Simulation summary

Within LDA, Al2Ga2TeSSe4 in #6 (remark: doubtful) is found to have a direction-averaged hole mass m_h (harmonic mean) of 0.551 m0.

Within AM05, ordered In2Se2.5S0.5 in #6 (remark: doubtful) is found to have a direction-averaged hole mass m_h (harmonic mean) of 0.710 m0.